Calculated properties

We ran RPBE-D3//r2SCAN+rVV10 on SiCl2 adsorbed on silicon (100)-(2×1) terminated with one H per dimer atom (undissociated, 0.85 molecules/nm²) (remark: not checked against measurements; at best metastable, as a reacted form is lower in r2SCAN+rVV10) and found that its adsorption energy (negative if bound) is -0.49 eV.

When SiH3N(CH3)2* on Si-terminated CoSi2(111) is calculated with r2SCAN+rVV10//rev-vdW-DF2 (remark: the same calculation in rev-vdW-DF2 missed its lab check), the adsorption energy (negative if bound) is -1.15 eV and the formation energy (against CH4(g), NH3(g), SiH4(g) and H2(g)) is 0.71 eV.

We ran HSE06 on r2SCAN+rVV10 geometries on a freestanding (001)-oriented Hf0.5Zr0.5O2 thin film 3 cation layers thick, cut from the ferroelectric orthorhombic Pca2_1 phase (adsorbate-free, polar along c, Hf and Zr ordered in alternate layers) (remark: not checked against measurements; it may have no barrier to the lower form; only metastable; the k-mesh can miss a band edge) and found that its electron affinity (from the bulk band edge, polarization's positive face) is 1.24 eV and its electron affinity (from the bulk band edge, polarization's negative face) is 3.82 eV.

When ZnO (P63mc) with Nb on 2.08% of the Zn sites (8.8×10²⁰ cm⁻³) (periodic array of neutral dopants, at the undoped r2SCAN lattice, site symmetry m, no spin-orbit coupling) is calculated with r²SCAN (remark: not checked against measurements; another form is close in energy, and other methods may prefer it), the Fermi level above the conduction band edge (undoped host with as many electrons in rigid bands) is 1.471 eV and the density of states at the Fermi level (undoped host with as many electrons in rigid bands) is 2.6e+21 per eV per cm³.